DFT results

Within r2SCAN ΔSCF on r2SCAN+rVV10 geometries, a C atom (in a molecule with no bond to the surface; bonded to O and Ru; C-O 1.17 Å, C-Ru 1.86 Å) of intact adsorbed tricarbonyl(1,3-cyclohexadiene)ruthenium on amorphous SiO₂ with a surface OH density of 4.1 nm⁻² (adsorbate coverage of 0.69 per nm²) (remark: not checked against measurements; one small patch, and a learned potential made the glass; the surface is metastable, as it has a lower form) is found to have a core-level C 1s binding-energy shift (relative to C bonded to O and Ru in gaseous Ru(chd)(CO)3) of -0.28 eV, an initial-state part of the C 1s shift (relative to C bonded to O and Ru in gaseous Ru(chd)(CO)3) of 0.73 eV and a final-state (screening) part of the C 1s shift (relative to C bonded to O and Ru in gaseous Ru(chd)(CO)3) of -1.01 eV. A C atom (in C2H5; bonded to 2 H and C, and to 2 Ru of the surface) of reacted RuCpEt(CO)2 (split into C7H5O2Ru (on Ru) and C2H5 (on Ru)) on Ru(0001), with a quarter layer of O in hcp hollows (2×2) (coverage 0.99 per nm²) was studied in PBEsol ΔSCF on r2SCAN+rVV10 geometries (remark: not checked against measurements; other products may be lower), where its core-level C 1s binding-energy shift (relative to C bonded to 2 H, C and Ru in gaseous RuCpEt(CO)2, after adding the adsorbate-free surface's work function) equals -0.45 eV.